Computed values

We ran HSE06 on P at the Se position (P_Se) in MgZn3Se4 (P-43m) (ordered phase of the alloy) and found that its nearest-neighbour P–Zn distance, charge state +1 is 2.34 angstrom, its off-centre displacement of the P atom at charge +1 is 0.87 angstrom, its nearest-neighbour P–Zn distance, charge state 0 is 2.35 angstrom, its off-centre displacement of the P atom at charge 0 is 0.17 angstrom, its nearest-neighbour P–Zn distance, charge state -1 is 2.30 angstrom and its off-centre displacement of the P atom at charge -1 is 0.03 angstrom.
When a P interstitial (P_i) in MgZnSe2 (P-4m2) (ordered phase of the alloy) is calculated with r2SCAN+rVV10, the nearest-neighbour P–Zn distance, charge state +1 is 2.25 angstrom, the nearest-neighbour P–Se distance, charge state 0 is 2.23 angstrom and the nearest-neighbour P–Zn distance, charge state -1 is 2.23 angstrom.